First-principles data

* CaAl2O4 (P21/m), H substituting for O (site 3 of 4), 12.5% H: evGW0@r2SCAN (remark: doubtful) calculated electronic gap between occupied and empty levels 0.799 eV
* monoclinic CdHg2Zn2Se5 (Cm, #8), Mn_Zn (site 1 of 2), sublattice concentration 1/6: PBEsol (remark: doubtful: the moment doesn't fit the electron count, so bands are partly filled on this k-mesh) calculated electronic gap between occupied and empty levels 0.000 eV
* half-Heusler NaCdAs, Hg_Cd, dopant: Hg, 12.5%: TM calculated electronic gap between occupied and empty levels 0.000 eV
* monoclinic silver chromium thiophosphate (P2/c, #13), Cd_Ag, sublattice concentration 1/4: HISS (remark: not the ground state) calculated electronic gap between occupied and empty levels 1.257 eV, total spin magnetic moment of the cell 11 μB, maximum site-projected spin moment 3.013 μB
* monoclinic Hf2TiPd4As4 (Pm, #6), Te_As (next to 2 Hf, 4 Pd and 1 Ti), sublattice concentration 1/16: HSE06 calculated electronic gap between occupied and empty levels 0.000 eV
* orthorhombic manganese selenide (Amm2, #38): PBEsol calculated electronic gap between occupied and empty levels 0.151 eV
* trigonal Ba5Sr2Au2 (P-3m1, #164), Sr_i^0, 36-atom supercell: r2SCAN calculated electronic gap between occupied and empty levels 0.000 eV
* orthorhombic Ge3Si (Pmc21, #26), V_Si^0, 32-atom supercell: HSE06 calculated electronic gap between occupied and empty levels 0.000 eV
* trigonal Pb5SnS5Te (P3m1, #156), Li_i^0, 36-atom supercell: vdW-DF3-opt2 calculated electronic gap between occupied and empty levels 0.000 eV
* InAl5N5P (Cm), neutral Li interstitial, 36-atom cell: PBEsol calculated electronic gap between occupied and empty levels 0.000 eV
* rhombohedral Na2TlBiI6 (R3, #146), H_i^0, 30-atom supercell: DD-r2SCANH calculated electronic gap between occupied and empty levels 2.186 eV, total spin magnetic moment of the cell 1 μB, maximum site-projected spin moment 0.469 μB
* rhombohedral CuRhF6 (R-3, #148), H_i^0, 32-atom supercell: HSE06 calculated electronic gap between occupied and empty levels 0.000 eV, total spin magnetic moment of the cell 7 μB, maximum site-projected spin moment 1.096 μB
* TiSnS3Se, V_S^0 (site 2 of 3) in a sheet, 36-atom supercell: optB88-vdW calculated electronic gap between occupied and empty levels 0.000 eV
* In4Al4P3As5 (Cm), Cd substituting for In (site 2 of 4), 1 in 8: HSE06 calculated electronic gap between occupied and empty levels 0.000 eV
* trigonal InAlAsSb (P3m1, #156), In_As^0 (next to 1 Al and 3 In), 32-atom supercell: LDA calculated electronic gap between occupied and empty levels 0.000 eV
* orthorhombic InGaAsSb (P2221, #17), Te_Sb, sublattice concentration 1/8: LDA calculated electronic gap between occupied and empty levels 0.000 eV
* gamma-GaSe (R3m), In substituting for Se (site 2 of 2), 1 in 14: PBEsol calculated electronic gap between occupied and empty levels 0.000 eV
* trigonal LiSrCuF6 (P312, #149), Br_F, sublattice concentration 1/18: DD-RSH-CAM calculated electronic gap between occupied and empty levels 4.518 eV, total spin magnetic moment of the cell 6 μB, maximum site-projected spin moment 1.619 μB
* α-CuI2O6, S_O (site 3 of 6), sublattice concentration 1/24: PBEsol calculated electronic gap between occupied and empty levels 0.187 eV
* orthorhombic Ga8As5Sb3 (Pmm2, #25), As_Ga^0 (site 1 of 6), 32-atom supercell: PBEsol calculated electronic gap between occupied and empty levels 0.000 eV
* orthorhombic CsCdZn3As3 (Pmm2, #25): BEEF-vdW calculated electronic gap between occupied and empty levels 0.000 eV
* Pb4Cd2Se3Te3 (Cm), In substituting for Pb (site 2 of 4), 1 in 12: HSE06 calculated electronic gap between occupied and empty levels 0.000 eV
* Al8P7As (Amm2), neutral P vacancy (site 2 of 5), 32-atom cell: PBEsol calculated electronic gap between occupied and empty levels 0.000 eV
* Y4Sb3Bi (Pm-3m), Te substituting for Bi, 1 in 4: HSE06 calculated electronic gap between occupied and empty levels 0.000 eV